First-principles data

Ba2FeOsO6 (Fm-3m, No. 225); r²SCAN; magnetic moment per atom: 0.00 μB per atom
Ho3Os (Pnma, No. 62); r²SCAN (remark: 4f moments left out); magnetic moment per atom: 0.00 μB per atom
Li3Ni2In3O8 (C2); r2SCAN+U; magnetic moment per atom: 0.00 μB per atom
O3-NaScO2 (R-3m); PBE0; magnetic moment per atom: 0.00 μB per atom